bare tungsten(110), reaction PhPO3H2 → C6H6O3P* + H* (by C-H scission; PhPO3H2 = phenylphosphonic acid), 1.13 nm² cell, gas at 10 Pa / transition-state theory on rev-vdW-DF2//r²SCAN+rVV10 (remark: this method missed its lab check on sticking probabilities; assumes that the H is carried off; with estimated vibrations) / log10 of the net turnover frequency in s⁻¹ at 150 °C, neglecting competing reactions 3.4 / log10 of the net turnover frequency in s⁻¹ at 250 °C, neglecting competing reactions 4.2 / log10 of the net turnover frequency in s⁻¹ at 350 °C, neglecting competing reactions 4.2 / log10 of the net turnover frequency in s⁻¹ at 450 °C, neglecting competing reactions 4.2
hydroxylated monoclinic HfO2(-111), with 2.3 terminal OH and 2.3 bridging OH per nm², reaction Hf(NMe2)4 → HfC6H18N3* + C2H6N(H)* (in which the surface's O-H bond parts, with what it took from the surface in brackets; Hf(NMe2)4 = tetrakis(dimethylamido)hafnium), 1.31 nm² cell, gas at 10 Pa / transition-state theory on ωB97M-V//r²SCAN+rVV10 (remark: r2SCAN+rVV10 missed its lab check on sticking probabilities; with estimated vibrations) / log10 of the net turnover frequency in s⁻¹ at 150 °C, neglecting competing reactions -2.5 / log10 of the net turnover frequency in s⁻¹ at 250 °C, neglecting competing reactions 0.4 / log10 of the net turnover frequency in s⁻¹ at 350 °C, neglecting competing reactions 2.4 / log10 of the net turnover frequency in s⁻¹ at 450 °C, neglecting competing reactions 3.6